Simulation summary

formula & space group & case & functional & remark & ionization energy [eV] \\
\hline
monoclinic FeBi$_2$HfO$_6$ (0 1 0) & P2$_1$/c, #14 & slab thickness = 9.0 Å & r²SCAN & - & 4.3 \\
Be2SeTe & I-42d & (110) surface, 5.7 Å film & r²SCAN & - & 6.0 \\
monoclinic Rb$_2$MgZn$_2$Se$_4$ (0 1 0) & C2/m, #12 & slab thickness = 4.0 Å & HSE & - & 5.3 \\
Ca2ScOsO6 & P21/c & (010) surface, 5.6 Å film & r2SCAN+D3(BJ)-ATM & not the ground state & 4.6 \\
trigonal ScAgP$_2$Se$_6$ & P$\bar{3}$1c, #163 & atomically thin sheet, layer number N = 1 & r2SCAN+D3(BJ)-ATM & - & 5.9 \\
half-Heusler ThRhSb (1 1 0) & - & slab thickness = 4.7 Å & HSE & - & 3.8 \\
monoclinic Ga$_2$Ge$_2$O$_7$ (0 1 0) & P2$_1$/c, #14 & slab thickness = 14.6 Å & GGA-PBEsol & - & 7.7 \\
tetragonal SrZnAsF (1 0 0) & P4/nmm, #129 & slab thickness = 4.1 Å & vdW-DF-C09 & - & 4.1 \\
Ga5P2Sb3 & R3m & (11-20) surface, 8.3 Å film & TASK & - & 5.0 \\
Ba$_2$Cu$_2$O$_3$ & - & thin (100)-oriented layer, thickness: approx. 13 Å, indexing: ordered cell, substitution: Ca for outermost Ba & GGA-PBEsol & - & 4.0 \\
Sr$_2$LuNbO$_6$ double perovskite (0 1 0) & - & slab thickness = 5.8 Å & r2SCAN+D3(BJ) & - & 4.9 \\
hexagonal KZnP (11$\bar{2}$0) & P6$_3$/mmc, #194 & slab thickness = 6.1 Å & r²SCAN & - & 4.1 \\
monoclinic ZrICl & C2/m, #12 & atomically thin sheet, layer number N = 1 & optB86b-vdW & - & 4.3 \\
Cd3Zn2Te5 & Cm & (010) surface, 8.9 Å film & GGA-PBEsol & - & 5.3 \\
InGa$_3$Se$_3$S & - & point defect $\mathrm{V_{Se}}^{0}$ (next to 3 Ga) in a sheet, cell size N$_{atoms}$ = 48 & HSE & doubtful & 5.9 \\
tetragonal Na$_2$ZnSiSe$_4$ (1 0 0) & I$\bar{4}$, #82 & slab thickness = 13.3 Å & LDA & - & 5.9 \\
monoclinic InGa$_5$Te$_4$S$_2$ & Cm, #8 & atomically thin sheet, 3-layer stack & r2SCAN+D3(BJ) & doubtful & 5.4 \\
rhombohedral Cs$_2$SnHgBr$_6$ (10$\bar{1}$0) & R$\bar{3}$, #148 & slab thickness = 9.2 Å & HISS & doubtful: the cells may differ in a second way, such as a distortion that only some of them made, so their differences needn't come from the stated change & 6.7 \\
monoclinic Sn$_2$S$_3$Se & Cm, #8 & atomically thin sheet, layer number N = 1 & LDA & doubtful & 6.6 \\
tetragonal Sr$_5$O$_4$ (0 0 1) & I4/m, #87 & slab thickness = 10.4 Å & GGA-PBEsol & - & 2.3 \\
monoclinic NaO$_4$I (0 0 1) & C2/c, #15 & slab thickness = 11.7 Å & PBEsol+D3(BJ) & - & 8.2 \\
orthorhombic MgZn$_3$O$_4$ (1 1 0) & Cmcm, #63 & slab thickness = 11.0 Å & r²SCAN & - & 5.5 \\
In2PSb & C2 & (100) surface, 4.4 Å film & GGA-PBEsol & - & 5.1 \\
tetragonal K$_2$MnCl$_4$Br$_2$ (1 0 1) & I4/mmm, #139 & slab thickness = 11.3 Å & HISS & - & 7.7 \\